InGaZnO₄ (amorphous, low density, 5.24 g/cm³), Ga atom (bonded to 4 O; 3.53 Å from the defect) at an O vacancy holding one H (charge -1; as H on metal; the missing O was bonded to 2 In and 2 Zn; nearest metals In at 1.5 Å, In at 2.1 Å, Zn at 2.5 Å, Zn at 2.6 Å and Ga at 3.9 Å); r2SCAN (remark: not checked against measurements; a learned potential made the glass; metals trap two of the electrons, and in HSE06 such forms are almost never as stable as charge +1; without the cell's charged background, about 0.2 eV higher per unit of positive charge; with the core hole its sign may differ); initial-state gallium 1s core-electron binding energy minus its mean value in the film without defects -0.59 eV; initial-state ΔBE(Ga 1s) vs. the same atom without the defect -0.04 eV
amorphous In-Ga-O with In:Ga = 1:2, Ga atom (bonded to 4 O; 3.85 Å from the defect) at interstitial H (charge -1; as H on metal; nearest metals In at 1.8 Å, Ga at 1.9 Å, Ga at 3.2 Å, In at 3.3 Å and Ga at 3.7 Å); r2SCAN (remark: not checked against measurements; a learned potential made the glass; usually not the lowest form at this charge; without the cell's charged background, about 0.2 eV higher per unit of positive charge; with the core hole its sign may differ); initial-state gallium 1s core-electron binding energy minus its mean value in the film without defects 0.14 eV; initial-state ΔBE(Ga 1s) vs. the same atom without the defect 0.01 eV